Simulation summary

When PtGe2Se3 in Immm is calculated with PBEsol, the volumetric mass density is 8.123 g/cm³, the average distance from each atom to its closest neighbor is 2.646 Å, the length of lattice vector a is 3.867 Å, the lattice parameter b is 5.421 Å, the length of lattice vector c is 11.26 Å and the average distance from the Pt site to its 6 nearest neighbors is 2.620 Å.

We ran PBEsol on Sn3C2Ge in Cm and found that its volumetric mass density is 6.460 g/cm³, its average distance from each atom to its closest neighbor is 2.269 Å, its length of lattice vector a is 16.51 Å, its lattice parameter b is 3.727 Å, its length of lattice vector c is 7.760 Å and its lattice parameter β (conventional cell) is 102.8 degrees.

We ran PBE on In3Ga2SbN6 in P3m1 and found that its volumetric mass density is 6.312 g/cm³, its average distance from each atom to its closest neighbor is 2.086 Å, its length of lattice vector a is 3.459 Å, its length of lattice vector c is 17.51 Å and its average distance from the Sb site to its 4 nearest neighbors is 2.321 Å.

When TaReS2Te2 in #156 is calculated with r²SCAN+D3(BJ), the volumetric mass density is 8.611 g/cm³, the average distance from each atom to its closest neighbor is 2.535 Å, the length of lattice vector a is 3.459 Å, the length of lattice vector c is 12.78 Å and the average distance from the Re site to its 6 nearest neighbors is 2.547 Å.

We ran PBEsol on Zr2CN in #166 and found that its volumetric mass density is 7.040 g/cm³ and its average distance from each atom to its closest neighbor is 2.305 Å.

When Zr4CN3 in #65 is calculated with PBEsol, the volumetric mass density is 7.261 g/cm³, the average distance from each atom to its closest neighbor is 2.282 Å, the length of lattice vector a is 6.477 Å, the lattice parameter b is 9.148 Å, the length of lattice vector c is 3.234 Å and the average distance from the Zr site to its 6 nearest neighbors is 2.288 Å.

When B20 manganese monosilicide is calculated with PBE, the volumetric mass density is 5.980 g/cm³, the average distance from each atom to its closest neighbor is 2.279 Å, the length of lattice vector a is 4.518 Å and the average distance from the Mn site to its 13 nearest neighbors is 2.585 Å. Experimentally, it has a density of 5.9 g/cm³ (given as specific gravity) and a = 4.557 Å (cubic).

When PZT 50/50 (Pb2ZrTiO6) in #99 (at a pressure of 2.5 GPa) is calculated with r²SCAN, the volumetric mass density is 8.063 g/cm³, the average distance from each atom to its closest neighbor is 2.069 Å and the minimum distance from Pb to any other atom is 2.505 Å.

When TaNb2C3 in #71 is calculated with PBE, the volumetric mass density is 9.907 g/cm³, the average distance from each atom to its closest neighbor is 2.234 Å, the length of lattice vector a is 3.168 Å, the lattice parameter b is 4.483 Å, the length of lattice vector c is 9.508 Å and the average distance from the Nb site to its 6 nearest neighbors is 2.246 Å.

We ran PBE on PbMgS2 in #160 and found that its volumetric mass density is 4.288 g/cm³, its average distance from each atom to its closest neighbor is 2.599 Å, its length of lattice vector a is 4.134 Å, its length of lattice vector c is 46.41 Å and its average distance from the Mg site to its 4 nearest neighbors is 2.492 Å.

When W2NbC3 in P-3m1 is calculated with PBE, the volumetric mass density is 12.83 g/cm³, the average distance from each atom to its closest neighbor is 2.187 Å, the length of lattice vector a is 3.112 Å, the length of lattice vector c is 7.668 Å and the average distance from the W site to its 6 nearest neighbors is 2.193 Å.

We ran r²SCAN on Sr2CrTiO6 in #225 and found that its volumetric mass density is 5.326 g/cm³, its average distance from each atom to its closest neighbor is 2.083 Å, its length of lattice vector a is 7.735 Å and its average distance from the Ti site to its 6 nearest neighbors is 1.952 Å.

We ran LDA on Lu2InGaO6 in #164 and found that its volumetric mass density is 8.122 g/cm³, its average distance from each atom to its closest neighbor is 2.110 Å, its length of lattice vector a is 3.460 Å, its length of lattice vector c is 12.44 Å and its average distance from the Lu site to its 5 nearest neighbors is 2.073 Å.

When AuCrO2 in C2/m is calculated with LDA, the volumetric mass density is 10.48 g/cm³, the average distance from each atom to its closest neighbor is 1.982 Å, the length of lattice vector a is 4.898 Å, the lattice parameter b is 2.937 Å, the length of lattice vector c is 6.372 Å and the lattice parameter β (conventional cell) is 103.8 degrees.

When CsCl-type ZnY is calculated with PBE, the volumetric mass density is 5.586 g/cm³, the average distance from each atom to its closest neighbor is 3.100 Å, the length of lattice vector a is 3.580 Å and the average distance from the Y site to its 8 nearest neighbors is 3.100 Å. Experimentally, it has a = 3.558 Å (β' (ordered beta-brass type), single crystal, 4.2 K, X-ray diffraction).

We ran PBE on Zn5Ge in #155 and found that its volumetric mass density is 6.455 g/cm³, its average distance from each atom to its closest neighbor is 2.628 Å, its length of lattice vector a is 4.505 Å, its length of lattice vector c is 17.55 Å and its average distance from the Ge site to its 6 nearest neighbors is 2.674 Å.